RhSi(100)/Cu<sub>3</sub>TaS<sub>4</sub>(100)
functional: r²SCAN+rVV10 with HSE06 band edges
remark: this method failed a lab check: a barrier's change between two metals on one substrate
electron barrier: 1.17 eV
hole barrier: 1.67 eV

GaN covered by a-Al<sub>0.8</sub>Be<sub>0.2</sub>O<sub>1.4</sub>
functional: r²SCAN with hybrid band edges
remark: a learned potential made the glass; this method failed a lab check: barrier for electrons
electron barrier: 2.813 eV

amorphous Si0.8Be0.2O1.8 on Si
functional: r²SCAN with hybrid band edges
remark: a learned potential made the glass; this method failed its lab check
electron barrier: 3.11 eV
hole barrier: 5.065 eV

TaIr<sub>3</sub> on GaAs(001)
functional: r²SCAN with HSE06 band edges
remark: this method failed its lab check
electron barrier: 0.63 eV
hole barrier: 0.59 eV

LaCuO<sub>3</sub>(10-14)/La<sub>2</sub>Zr<sub>2</sub>O<sub>7</sub>(110)
functional: r²SCAN+rVV10 with HSE06 band edges
remark: this method failed a lab check: a barrier's change between two metals on one substrate
electron barrier: 4.29 eV
hole barrier: 1.26 eV

WSSe monolayer (Se side down)/NiTe<sub>2</sub> interface
functional: r²SCAN+rVV10 with HSE06 band edges
remark: this method failed a lab check: a barrier's change between two contacts, against spectra
electron barrier: 1.228 eV
hole barrier: 0.702 eV

CaTi<sub>2</sub>O<sub>4</sub>(021)/AlSb(110)
functional: r²SCAN+rVV10 with HSE06 band edges
remark: this method failed a lab check: a barrier's change between two metals on one substrate
electron barrier: 0.92 eV
hole barrier: 0.63 eV

Sc3RuC4 on diamond(111)
functional: r²SCAN with HSE06 band edges
remark: this method failed its lab check
electron barrier: 4.31 eV
hole barrier: 0.99 eV

Cmce CoGe2(201) on R-3c LaAlO3(10-14)
functional: r²SCAN+rVV10 with HSE06 band edges
remark: this method failed a lab check: a barrier's change between two metals on one substrate
electron barrier: 1.60 eV
hole barrier: 3.64 eV

InP<sub>3</sub> on diamond(111)
functional: r²SCAN with HSE06 band edges
remark: this method failed its lab check
electron barrier: 3.89 eV
hole barrier: 1.41 eV

Pd<sub>4</sub>Se(100)/As<sub>2</sub>Te<sub>3</sub>(001)
functional: r²SCAN+rVV10 with HSE06 band edges
remark: this method failed a lab check: a barrier's change between two metals on one substrate
electron barrier: 0.18 eV
hole barrier: 0.48 eV

Hf<sub>3</sub>Si<sub>2</sub>(100)/GaAs(100)
functional: r²SCAN+rVV10 with HSE06 band edges
remark: this method failed a lab check: a barrier's change between two metals on one substrate
electron barrier: 0.82 eV
hole barrier: 0.48 eV

SrHg(100)/monoclinic HfO<sub>2</sub>(111)
functional: r²SCAN+rVV10 with HSE06 band edges
remark: this method failed a lab check: a barrier's change between two metals on one substrate
electron barrier: 0.76 eV
hole barrier: 4.90 eV

monolayer SnSe on Re(0001)
functional: r²SCAN+rVV10 with HSE06 band edges
remark: the sheet didn't stay whole; this method failed a lab check: a barrier's change between two contacts, against spectra
electron barrier: 0.78 eV
hole barrier: 0.765 eV

Ni<sub>2</sub>P on 4H-SiC(0001)
functional: r²SCAN with HSE06 band edges
remark: this method failed its lab check
electron barrier: 1.56 eV
hole barrier: 1.57 eV

V<sub>3</sub>Sn(100)/CuBS<sub>2</sub>(101)
functional: r²SCAN+rVV10 with HSE06 band edges
remark: this method failed a lab check: a barrier's change between two metals on one substrate
electron barrier: 1.16 eV
hole barrier: 1.58 eV

interface between Ir(111) and BeO(10−10)
functional: r²SCAN+rVV10 with HSE06 band edges
electron barrier: 5.96 eV

interface between Os(0001) and polar orthorhombic hafnia-type ZrO<sub>2</sub>(110)
functional: r²SCAN+rVV10 with HSE06 band edges
electron barrier: 2.43 eV

VGe2 on GaN(000-1)
functional: r²SCAN with HSE06 band edges
remark: this method failed its lab check
electron barrier: 0.79 eV
hole barrier: 2.36 eV

Fm-3m Co2FeAl(111) on P-3m1 ZrSe2(0001)
functional: r²SCAN+rVV10 with HSE06 band edges
remark: this method failed a lab check: a barrier's change between two metals on one substrate
electron barrier: 0.17 eV
hole barrier: 0.68 eV

LaIr<sub>5</sub> on 6H-SiC(000-1)
functional: r²SCAN with HSE06 band edges
remark: this method failed its lab check
electron barrier: 0.76 eV
hole barrier: 2.15 eV

Pd on F-terminated diamond(111)
functional: r²SCAN with HSE06 band edges
remark: this method failed its lab check
electron barrier: 1.44 eV
hole barrier: 3.86 eV

TiN on CdS(0001)
functional: r²SCAN with HSE06 band edges
remark: this method failed a lab check: a barrier's change between two contacts on one III–V crystal; this method failed a lab check: a barrier's change between two nitrides or other such compounds on Si or Ge
electron barrier: 0.17 eV
hole barrier: 2.00 eV

interface between Pb(111) and Li<sub>3</sub>PO<sub>4</sub>(010)
functional: r²SCAN+rVV10 with HSE06 band edges
electron barrier: 4.35 eV